With r2SCAN, we obtain for CaZn3O4 in R3m an enthalpy of formation of -1.90 eV atom⁻¹.

With PBE, we obtain for ReSTe in P63mc (remark: doubtful: it includes the strain energy of another functional's geometry) an enthalpy of formation of 0.03 eV atom⁻¹.

With r2SCAN, we obtain for Ag5CuSn6 in P-3m1 an enthalpy of formation of 0.08 eV atom⁻¹.

With PBEsol, we obtain for PbCdSe2O6 in Pm an enthalpy of formation of -1.02 eV atom⁻¹.